According to DFT-HSE06, Sc on Hf's site next to Ta on Hf's site in monoclinic HfO2 in P21/c (charge +1, spin 1/2, about C1 symmetry, nucleus: Sc with 7 O at 2.05 to 2.31 Å, part of the defect, 2.19 Å from the atom with the most spin) (remark: transition-metal guests' couplings missed their lab check) has an A(⁴⁵Sc) principal value of smallest magnitude of -11.6 MHz, an intermediate-magnitude principal value of the ⁴⁵Sc hyperfine tensor of -12.0 MHz, a principal ⁴⁵Sc hyperfine coupling constant (largest in magnitude) of -12.7 MHz and a core contribution to the ⁴⁵Sc Fermi contact term of 1.40 MHz.